Simulation summary

[transition-state theory on optB88-vdW//r²SCAN+rVV10] amorphous SiO2 with 4.1×10¹⁴ OH/cm², reaction Mo(cht)(CO)3 → Mo(cht)(CO)2* + CO (Mo(cht)(CO)3 = tricarbonyl(cycloheptatriene)molybdenum), at a gas pressure of 10 Pa, in a 1.45 nm² simulation cell (remark: r2SCAN+rVV10 missed its lab check on sticking probabilities; one patch of a glass that a learned potential made; the slab has a lower form): Ea(from adsorbed state, 250 °C) in the Arrhenius rate law = 1.77 eV, decadic logarithm of the rate coefficient in s⁻¹ for reaction out of the adsorbed state at 250 °C = -3.0, log10 of the rate constant of the reverse reaction in s⁻¹ at 250 °C = 10.2, decadic logarithm of the reaction probability per incident molecule at 250 °C = -9.9
[transition-state theory on r²SCAN+rVV10] bare Ru(0001), reaction CoCp2 → C10H9Co* + H* (by C-H scission; CoCp2 = bis(cyclopentadienyl)cobalt), 1.01 nm² cell, gas at 10 Pa (remark: this method missed its lab check on sticking probabilities): Ea(from adsorbed state, 250 °C) in the Arrhenius rate law = 0.22 eV, log₁₀ of the Arrhenius prefactor for the surface reaction starting from the adsorbed state, in s⁻¹, at 250 °C = 12.2, decadic logarithm of the rate coefficient in s⁻¹ for reaction out of the adsorbed state at 250 °C = 10.0, log10 of the rate constant of the reverse reaction in s⁻¹ at 250 °C = 5.2, decadic logarithm of the reaction probability per incident molecule at 250 °C = 0.0
[transition-state theory on rev-vdW-DF2//r²SCAN+rVV10] amorphous Si3N4 with 4.3×10¹⁴ cm⁻² NH2 and 4.3×10¹⁴ cm⁻² NH, reaction [C4H7O2]* + Mo(CO)6 → [C4H7O2]Mo(CO)5* + CO at a full inhibitor layer of butanoic acid (bound by nPrCOOH + NH2* → C4H7O2* + NH3; 4.3 per nm²), at a gas pressure of 10 Pa, in a 1.16 nm² simulation cell (remark: not checked against measurements; its edge-sharing tetrahedra may be unusually reactive; one patch of a glass that a learned potential made; the slab has a lower form; with estimated vibrations): Ea(from adsorbed state, 250 °C) in the Arrhenius rate law = 1.42 eV, decadic logarithm of the rate coefficient in s⁻¹ for reaction out of the adsorbed state at 250 °C = -1.4, log10 of the rate constant of the reverse reaction in s⁻¹ at 250 °C = 7.4, decadic logarithm of the reaction probability per incident molecule at 250 °C = -15.2